Simulation summary

transition-state theory on rev-vdW-DF2//r²SCAN+rVV10 (no better than guessing on published processes) gives the initial uptake of tricarbonyl(2,3-dimethylbutadiene)ruthenium after the inhibitor trimethoxy(propyl)silane (100 Pa; a full layer wherever it stays) on uncovered TiN(100) vs. amorphous Si3N4 functionalized with NH2 at 4.3/nm² and NH at 4.3/nm² (precursor pressure at the surface 10 Pa) (remark: this method missed its lab check on sticking probabilities; first steps on ideal surfaces, not a film's selectivity; one patch of a glass that a learned potential made; the limits are for a further step that takes 1 s or no time; the slab has a lower form; this approach missed its lab check on selectivity) a lower limit of log10 of the uptake rate on TiN(100) over that on Si3N4 (150 °C) of 15.7, a lower limit of log10 of the uptake rate on TiN(100) over that on Si3N4 (250 °C) of 12.1, a lower limit of log10 of the uptake rate on TiN(100) over that on Si3N4 (350 °C) of 9.7, a upper limit of log10 of the uptake rate on TiN(100) over that on Si3N4 (150 °C) of 17.1, a upper limit of log10 of the uptake rate on TiN(100) over that on Si3N4 (250 °C) of 13.4 and a upper limit of log10 of the uptake rate on TiN(100) over that on Si3N4 (350 °C) of 10.9.